Formula	Symmetry	Functional	Result
Ca2MnTaO6	P21/c	DFT (r2SCAN)	E_f -3.04 eV atom⁻¹
orthorhombic CaMoO3	-	r²SCAN+U	incompressibility 178 GPa
Ti3Ta2N4	P-3m1	DFT (r2SCAN)	modulus of rigidity (G) 153.1 GPa; Young's modulus 392 GPa
SrCa2BiN3	Cmmm	DFT (r2SCAN)	volume 20.4 Å³/atom
MgMnFeS3	Cc	r²SCAN+rVV10	largest site-resolved magnetic moment 4.10 μ_B; saturation magnetic polarisation J_s 0.09 T; energy of the lowest non-ferromagnetic order relative to the ferromagnetic state -147 meV per magnetic atom
La2SiO4	P21/c	DFT (r2SCAN)	volume 17.1 Å³/atom
CsPt2Ge2	Fmmm	DFT (r2SCAN)	ρ_calc 8.42 g/cm^3; energy relative to competing phases -42 meV atom⁻¹; cohesive energy per atom 4.46 eV atom⁻¹; DOS at the Fermi level 0.24 per eV per atom
Sr4MnO6	R-3c	r²SCAN+U	ρ_calc 5.24 g/cm^3
WFe	P63/mmc	DFT (r2SCAN)	largest site-resolved magnetic moment 2.42 μ_B; saturation magnetic polarisation J_s 0.00 T; spin polarization ratio at the Fermi energy (absolute value) 0.00 %; energy of the lowest non-ferromagnetic order relative to the ferromagnetic state -10 meV per magnetic atom
Hf2Mn4Zn3C3	C2/c	DFT (r2SCAN)	incompressibility 117 GPa
AgZnAlO3	P3	DFT (r2SCAN)	calculated band gap 0.00 eV
ScZr3N5	Cmcm	DFT (r2SCAN)	net magnetic moment μ 0.00 Bohr magnetons per atom
BiTiO3	P1	r²SCAN+U+rVV10	ρ_calc 7.22 g/cm^3; energy relative to competing phases 48 meV atom⁻¹; DOS at the Fermi level 0.04 per eV per atom
Th3IrO4H5	P4/mbm	r²SCAN+rVV10	volume 11.3 Å³/atom
LiB2H7	C2	DFT (r2SCAN)	calculated band gap 6.64 eV
CuAl2PN4	Pnma	DFT (r2SCAN)	ρ_calc 4.17 g/cm^3; energy relative to competing phases 34 meV atom⁻¹; cohesive energy per atom 5.17 eV atom⁻¹